Computed values

Q: What does RPBE on rescaled r2SCAN geometries give for the Mg-N pair (Mg on Mo's site and interstitial N) in Mo (Im-3m) (108-site supercell) (remark: not checked against measurements; the interaction reaches far, so further shells and periodic images may matter; only an order of magnitude, with no vibrational entropy)?
A: The equilibrium log₁₀[c_pair/(c1 c2)] in dilute solution at 100 °C (c1 and c2 for unpaired atoms, all concentrations per host atom) is 7.7 and the equilibrium log₁₀[c_pair/(c1 c2)] in dilute solution at 400 °C (c1 and c2 for unpaired atoms, all concentrations per host atom) is 4.5.